Crystal	Space group	Case	Functional	Remark	Result
BaTiP2	Cmcm	-	r²SCAN	-	theoretical density 4.196 g/cm3; average nearest-neighbor distance ⟨dNN⟩ 2.587 Å; a-axis length 4.333 Å; cell length b 18.10 Å; c-axis lattice parameter 4.987 Å; average P-site bond length (first coordination sphere) 2.451 Å
BaSrTe2	P4/mmm	-	TPSSh	-	computed lowest direct bandgap 2.268 eV
Pb2Cd2SSe3	Cm	at 3 GPa	GLLB-SC	doubtful	CBM effective mass 0.22 m0
CoNi2Sb8	P-1	-	DFT-LDA	-	density of electronic states g(E) within roughly 0.4 eV on either side of the Fermi level 0.482 states/eV per atom